First-principles data

pristine NiAl(110), ordered monolayer of the thiol C12H26S (R-SH → RS* + ½ H2, R = dodecyl) by r2SCAN+rVV10 on rev-vdW-DF2 geometries (remark: not checked against measurements; a small difference, which magnifies errors) -> differential reaction energy per molecule from 3.46 to 4.33 molecules/nm² (negative = favorable) -1.8 eV
post-reaction complex of the ligand exchange TaH3I2 + AlH3 → TaH4I + AlH2I in the gas phase, spin multiplicity 1 by ωB97X-D3(BJ) -> Ta–I separation for the bond that undergoes scission in the reaction 2.95 angstrom, MBO of the Ta–I bond that breaks in the reaction 0.43, Al–H separation for the bond that undergoes scission in the reaction 3.32 angstrom, MBO of the Al–H bond that breaks in the reaction 0.00, Ta-H bond distance (bond that forms during the reaction) 1.75 angstrom, MBO(Ta–H) for the bond formed during the reaction 0.97
diamond cubic Si (Fd-3m), B on Si's site next to interstitial Fe, net spin 4 μB at charge +1 and 3 μB at charge 0 by DFT (r2SCAN) (remark: one charge would lose its carrier to a band; such values missed their lab check) -> effective harmonic phonon energy of the q = +1 potential energy curve in the +1/0 configuration coordinate diagram 16 meV, lattice relaxation energy in charge state 0, starting from the relaxed structure of charge state +1 0.05 eV, S (q = 0, from the q = +1 geometry) 2.1, effective harmonic phonon energy of the q = 0 potential energy curve in the +1/0 configuration coordinate diagram 23 meV
ZrHfO4 (P2_1, #4), Er_{Zr} center, ordered structure, atoms exchanged with the bulk elements by rev-vdW-DF2 with HSE06 band edges (remark: the guest's 4f shell is frozen; not checked against measurements) -> formation energy with the Fermi level at midgap 0.53 eV, stable charge state q at midgap EF -1 e
perovskite cell of 8 SrTiO3 units with co-substitution of 4 Sr by Ca and 4 Ti by Hf, one SQS realization, zero-stress geometry, s.g. P1 by DFT-PBEsol (remark: not checked against measurements) -> lowest optical phonon frequency at q = 0 (40-atom cell, no non-analytic correction) 61 cm^-1, ω_max(Γ) (optical modes, 40-atom cell, no LO-TO splitting) 819 cm^-1
In-Ga-Zn oxide (amorphous, 3:1:1 metal atomic ratio), In atom (with a share of the trapped electrons; neighbours O at 2.12, 2.23, 2.25 and 2.28 Å; H at 2.03 Å; nearest metal Ga at 2.76 Å; 1.98 Å from the defect) at an O vacancy with one H 2.8 Å away (charge -1; as H on metal; the missing O was bonded to 3 In and 1 Ga; the metals nearest to the vacant site are Ga at 1.4 Å, In at 2.0 Å, In at 2.5 Å, In at 3.6 Å and Ga at 3.9 Å) by r2SCAN ΔSCF (remark: not checked against measurements; a learned potential made the glass; metals trap two of the electrons, and in HSE06 such forms are almost never as stable as charge +1; without the cell's charged background, about 0.2 eV higher per unit of positive charge) -> ΔEB(In 3d) with respect to the pristine-film In average -0.20 eV
Y2O3 in non-crystalline form, reaction Y-O + HBr → Y-Br + H-O of one molecule with one Y-O bond, after reaction at a representative 2.2 Å Y–O bond, attacked Y with 6 O neighbours, leaving O with 4 Y at 104°, 106°, 134° to the bond by r2SCAN+rVV10 (remark: a learned potential made the glass; other bonds change too; the molecule falls apart with no barrier; the attacked bond doesn't fully break) -> QTAIM charge of the attacked Y center 2.18 e, leaving O Bader charge -1.39 e, partial charge (Bader) on the molecule's Br -0.72 e, q_Bader(transferred H) 0.58 e
a Ga vacancy near the interface of Al2O3 on In0.5Ga0.5As(110), 1.0 Å into the In0.5Ga0.5As from interface 1, the upper (110) face of In0.5Ga0.5As against Al2O3, at a site bonded to 3 As + 1 O by HISS (remark: one site in one model; includes a wider rearrangement of the stack; the carrier is trapped on other atoms nearby; not converged with the cell's size; the same calculation in HSE06 missed its lab check) -> effective electron correlation energy, U_eff, of the defect in charge state -1 1.07 eV, effective electron correlation energy, U_eff, of the defect in charge state -2 -0.10 eV
In-Ga-Zn oxide (amorphous, 5:1:6 metal atomic ratio), O atom (bonded to 4 In; to 3 In without the defect; 3.75 Å from the defect) at interstitial H (charge -1; as a hydroxyl; nearest metals In at 2.6 Å, In at 2.6 Å, In at 2.6 Å, Ga at 2.7 Å and Zn at 2.9 Å) by DFT (r2SCAN) (remark: such values missed their lab check; a learned potential made the glass; it may ionize in a larger cell; metals trap two of the electrons, and in HSE06 such forms are almost never as stable as charge +1; includes a lasting rearrangement of the glass) -> electric quadrupole coupling constant C_Q of the O-17 nucleus 2.75 MHz, EFG tensor asymmetry 0.68
NF3 adsorbate on a bare hexagonal La2O3(0001) slab, coverage 0.83 per nm², reacted: split into NO (with O from the surface, on La and O) and 3 × F (on La), 3 F-N bonds opened by rev-vdW-DF2//r2SCAN+rVV10 (remark: not checked against measurements; other products may be lower) -> energy change on reactive adsorption of the gas-phase molecule (negative if exothermic) -6.30 eV
α-cristobalite SiO2(101) surface with 4.9 single silanol groups per nm², band of the Si-O stretch of OH bonded to Si (mixed with the motion of the slab's own bonds; 3 modes per cell) at the reacting site after the step O-H* + HfI4 → O-HfI3* + HI, slab model with a cell area of 1.6 nm² by HSE06-D3(BJ) (remark: such values missed their lab check in r2SCAN+rVV10; the product may have lower forms) -> intensity-weighted band center in the harmonic approximation 980 cm^-1
Mg solute at the (10-13)[1-210] symmetrical tilt grain boundary in hcp Ru, one solute per 0.67 nm² of boundary area by RPBE (remark: the same calculation in r2SCAN missed its lab check) -> segregation energy at the most stable site, relative to a substitutional site in bulk Ru (negative = favorable segregation) -0.64 eV
monoclinic HfO2, Rh_{Hf} center, charge +1, spin 1, about C1 symmetry, nucleus: O with 1 Rh at 1.90 Å and 2 Hf at 2.12 Å, 1.9 Å from the atom with the most spin by DD-PBE0 on HSE06 geometries -> ¹⁷O A_iso -6.39 MHz, A_dip(¹⁷O) (A∥ = A_iso + 2A_dip) -10.5 MHz, CQ(¹⁷O) -6.66 MHz, Voronoi spin population of the atom 0.102 electrons
bixbyite In2O3, P_{i} center, [defect] = 1×10²⁰ cm⁻³, q = +5, ignoring scattering from mobile carriers by PBEsol (partly with r2SCAN force constants) + T-matrix and Boltzmann transport (remark: the same calculation in r2SCAN missed its lab check on dopants that give free carriers; the defect's scattering is probably a little low; rough, as an atom is too loosely held to be harmonic) -> lattice thermal conductivity κL at 200 K 5.01 W/m-K, lattice thermal conductivity κL at 400 K 3.80 W/m-K, lattice thermal conductivity κL at 600 K 3.18 W/m-K
triclinic Ge4Se3S (P-1, #2), O_{Se} center, ordered-alloy cell, site 2i, Ge coordination number 3, mean interatomic distance to these Ge atoms 2.56 Å by r2SCAN+rVV10 (remark: this charge state isn't settled) -> dNN(O–Ge) at q = -2 1.90 angstrom, off-center displacement of O (charge state -2) 0.83 angstrom
amorphous TeO2, reaction Te-O + NH3 → Te-NH2 + H-O of one molecule with one Te-O bond, lowest found in a search over such bonds by r2SCAN+rVV10 (remark: barely checked against measurements; a learned potential made the glass; probably about 0.2 eV too low, to judge by coupled cluster on molecules) -> ΔE‡ (relative to the separated gas molecule and glass) 0.61 eV
heavily doped CdTe (F-43m) with 6.25% substitution of Te by I ([I] = 9.0×10²⁰ cm⁻³), periodic dopant array, charge state q = 0, cell fixed to the undoped r2SCAN+rVV10 lattice, no SOC by DFT (r2SCAN) (remark: not checked against measurements) -> Ω_cell × rms electron–dopant matrix element Mkk′ for k and k′ 0.96 Å⁻¹ apart at 1.06 eV from the band edge 19 eV Å³
zinc-blende GaAs (F-43m), interstitial Mn, charge +2, 5 unpaired electrons by PBEsol (partly with r2SCAN force constants) + T-matrix (remark: not checked against measurements; the defect's scattering is probably a little low; a charged defect's resonance can depend on the cell's size; leaves out scattering by the defect's spin or reorientation) -> frequency of the lowest phonon-scattering resonance, sharp or broad, determined from scattering phase shifts 3.2 THz
ZrO2 in non-crystalline form, reaction Zr-O + H2S → Zr-SH + H-O of one molecule with one Zr-O bond, scission of one 1.96 Å bond chosen for its low-energy product, with 6 O around the attacked zirconium and 2 Zr subtending 146° at the leaving oxygen by r2SCAN on r2SCAN+rVV10 geometries (remark: the same calculation in r2SCAN+rVV10 missed its lab check on reaction energies; a learned potential made the glass; other bonds change too; the search is unsure in glasses with a metal) -> product-state energy with the free molecule plus empty glass as the zero of energy (negative = more stable) 0.73 eV
C atom in an interstitial position near the boundary between nitrided SiO2 and 4H-SiC polar faces, 0.6 Å into the amorphous SiO2 from interface 2, the C face, (000-1), of 4H-SiC against nitrided SiO2, bonded to 1 C + 3 Si at charge +2, bonded to 1 C + 2 Si at charge -4, Fermi level at the VBM of 4H-SiC, against graphite by DFT (r2SCAN) (remark: one site in one model; includes a wider rearrangement of the stack; the defect moves or rebonds away from this site; not checked against measurements) -> E_form(q = -1) 4.85 eV
4H-SiC (P63mc), vanadium (V, which isn't a vacancy) on Si's site next to a vacancy of Si, 4H polytype, charge -2, spin 1/2, on the hexagonal site of Si and the quasi-cubic site of Si, about C1 symmetry, nucleus: C with 3 Si at 1.79 to 1.81 Å, 3.31 Å from the atom with the most spin by r2SCAN on HSE06 geometries (remark: the ground state is unsure; in a test radical the isotropic part was over 25% off the all-electron value) -> isotropic ¹³C hyperfine coupling constant 66.7 MHz, dipolar part of the ¹³C hyperfine interaction, (A∥ − A_iso)/2 18.4 MHz
In-Ga-Zn oxide (amorphous, 2:3:1 metal atomic ratio), Zn atom (bonded to 4 O; 3.43 Å from the defect) at an O vacancy with one H 2.5 Å away (charge -1; as H on metal; the missing O was bonded to 2 Ga and 1 Zn; the metals nearest to the vacant site are Ga at 1.4 Å, Zn at 1.6 Å, Ga at 2.9 Å, Ga at 3.4 Å and Zn at 3.4 Å) by DFT (r2SCAN) (remark: such values missed their lab check; a learned potential made the glass; metals trap two of the electrons, and in HSE06 such forms are almost never as stable as charge +1; the sign means little, as η is near 1) -> C_Q (e²qQ/h) of ⁶⁷Zn 21.1 MHz, EFG tensor asymmetry 0.95
an extra Bi atom in amorphous Mo2C, relaxed from the largest voids, mean over sites by DFT (r2SCAN) (remark: this method missed its lab check; a learned potential made the glass; other atoms move most in some hops; single hops understate the barrier to diffusion) -> Em of the easiest single hop 2.23 eV, solution energy at the saddle point of the lowest-barrier hop, relative to bulk Bi 5.64 eV
amorphous AlOF (a-AlOF), ligand transfer F* + Zn(C2H5)2 → C2H5* + ZnF(C2H5), which hands C2H5 to a top Al atom (originally bonded to 4 F and 2 O), in-plane supercell area: 1.39 nm2 by ωB97M-V//r2SCAN+rVV10 (remark: r2SCAN+rVV10 missed its lab check on barriers; one site of one small amorphous model; the starting site has a lower form) -> E(TS) − E(adsorbed state) 0.91 eV, ETS relative to the separated reactants 0.13 eV, reverse activation energy from the adsorbed products 0.24 eV